[r2SCAN] Si (Fd-3m) with Mn on 0.781% of the Si sites (3.9×10²⁰ cm⁻³), periodic array of neutral dopants, at the undoped r2SCAN lattice, no spin-orbit coupling (remark: not checked against measurements; the valence band edge is ill-defined): computed centroid of the second-lowest majority-spin Mn-d-derived gap state relative to E_VBM = 0.54 eV, computed bottom of the second-lowest majority-spin Mn d level in the gap (above the valence band edge) = 0.49 eV, computed top of the second-lowest majority-spin Mn d level in the gap (above the valence band edge) = 0.67 eV, occupancy of the next-to-lowest majority-spin Mn d level within the gap = 0.0 %, share on Mn of the second-lowest majority-spin Mn d level in the gap = 26 %